Calculated properties

[r2SCAN+rVV10] Ca2TlAsTe4 (Cm): volume = 32 Å³/atom
[r2SCAN, for one domain at 0 K] Ba3Ga3NbSi2O14 (P321): size of the longitudinal piezoelectric coefficient d along c = 0.0 pC/N
[DD-r2SCANH with spin-orbit coupling] Hg2(CN2)Cl2 (P21/c): excess of the least direct gap over the band gap by DD-r2SCANH = 0.00 eV
[a learned potential, harmonic, on a structure that the potential relaxed and DFT didn't] In4NiYb (Cmcm), element: Ni: lowest optical phonon at Γ (negative if imaginary) by a learned potential = 48 cm⁻¹, highest phonon at Γ without the LO shift by a learned potential = 215 cm⁻¹, lowest phonon among the waves that double the cell (negative if imaginary) by a learned potential = 30 cm⁻¹, most imaginary phonon (negative, or 0 if there is none) by a learned potential = 0 cm⁻¹, top of the phonon spectrum by a learned potential = 215 cm⁻¹, mean phonon frequency by a learned potential = 110 cm⁻¹